the reaction Al(CH3)3Cl* → Al(CH3)2Cl* + CH3* on W(110) | harmonic transition-state theory on r2SCAN+rVV10//rev-vdW-DF2 (remark: the same calculation in rev-vdW-DF2 missed its lab check on barriers) | log10 of the reverse rate constant in s⁻¹ at 300 °C, per site at unit coverages: 9.5